Simulation summary

## one Sr adatom on freestanding monolayer h-BN with a ring vacancy of six atoms whose 6 edge atoms each bear one H
r²SCAN+rVV10 results
remark: this method missed its lab check
E_sheet + E_free atom − E_sheet+atom at the most stable site: 0.27 eV
transition-state energy for penetration relative to the free atom: 1.15 eV
energy at the most stable site relative to bulk Sr: 1.71 eV
formation energy of the pass-through transition state, referenced to bulk Sr: 3.13 eV
energy at the most stable site relative to an adatom on the pristine sheet: -0.05 eV
energy of the penetration transition state referenced to the adatom on the pristine sheet: 1.37 eV

## sinoite (disilicon dinitride oxide), substitutional tin on the silicon site (Sn_{Si}), charge -1, spin 1/2, about C1 symmetry, nucleus: N with 2 Si at 1.68 to 1.69 Å and 1 Sn at 2.05 Å, 2.05 Å from the atom with the most spin
PBEsol on HSE06 geometries results
remark: this charge is never the stable one
a_iso(¹⁴N): 21.6 MHz
¹⁴N anisotropic hyperfine constant b (A∥ = a + 2b): 2.47 MHz
¹⁴N nuclear quadrupole coupling constant: -1.93 MHz
net spin within the atom's Voronoi cell: 0.053 electrons

## BHOH adsorbed on Mo(111)
rev-vdW-DF2 results
net Bader charge of the adsorbate: -0.74 e
ΔWF on adsorption, 1.2 nm² per adsorbate: -0.31 eV
highest harmonic wavenumber of the adsorbate: 3551 cm⁻¹

## germanium, monovacancy (V_{Ge}), at the measured lattice, charge -2, spin 1, about C3v symmetry, nucleus: Ge with 3 Ge at 2.49 to 2.51 Å, with the most spin, mean of 3 alike
PBEsol on HSE06 geometries results
remark: the ground state is unsure; probably depends on the cell's size; sensitive to the k-mesh
net spin within the atom's Voronoi cell: 0.155 electrons

## the gas-phase dissociation NH2OH⁺ → NH2 + OH⁺, parent molecule: hydroxylamine
ωB97M-V//ωB97X-D3(BJ) results
remark: not checked against measurements
dissociation energy at 0 K: 6.59 eV

## reduced-density amorphous InGaZnO4 (ρ = 5.53 g cm⁻³), In atom (with a share of the trapped electrons; neighbours O at 2.16, 2.16, 2.20 and 2.25 Å; nearest metal Ga at 2.65 Å; 1.69 Å from the defect) at an O vacancy (charge 0; the missing O was bonded to 3 In and 1 Ga; nearest metals In at 1.7 Å, Ga at 1.8 Å, In at 2.4 Å, In at 2.6 Å and Zn at 3.3 Å)
LAK on r²SCAN geometries results
remark: such values missed their lab check, which had only other elements; a learned potential made the glass
indium-115 quadrupolar coupling C_Q: 244 MHz
electric field gradient asymmetry parameter: 0.48

## SrTiO3 (perovskite, 4 f.u. cell, 1 Sc in place of Ti, 1 F in place of O), lowest-energy configuration found, zero stress, space group P1, pseudocubic axes with a ≤ b ≤ c
DFT (PBEsol) results
remark: not checked against measurements; functionals disagree on how polar it is; omits the quantum motion that keeps real SrTiO3 non-polar; includes local shifts around the defects
average polar displacement of Ti along a: 0.018 angstrom
mean polar displacement Δ_Ti along b: 0.008 angstrom
polar displacement parallel to c averaged over titanium sites: 0.049 angstrom

## In-Ga-Zn oxide (amorphous, 2:1:3 metal atomic ratio), metal atom (of those within 4 Å) whose 1s level changes most at interstitial H (charge +1)
LAK ΔSCF on r²SCAN geometries results
remark: not checked against measurements; a learned potential made the glass; without the cell's charged background, about 0.2 eV higher per unit of positive charge
In 3d core-level shift (CLS) averaged over 4 In sites and referenced to the mean In binding energy in the defect-free film: 0.10 eV
lowest shift in In 3d core-electron binding energy (ΔCEBE) among 4 indium sites, measured from the indium mean in the defect-free film: -0.53 eV
ΔBE(In 3d) relative to the In mean in the defect-free film (max of 4 In sites): 0.57 eV